Computed values

Li2SrTe2 (space group P-3m1)
functional: WC
formation energy from the elements: -1.37 eV per atom